At the r2SCAN + T-matrix and Boltzmann transport level, the point defect Pd_C in 4H-silicon carbide (4H, hex. C lattice site, uncharged, 1E+20 defects/cc) (remark: this method missed its lab check) shows a 300 K lattice thermal conductivity k⊥c of 142 W/mK and a c-axis lattice thermal conductivity κL at room temperature of 128 W/mK.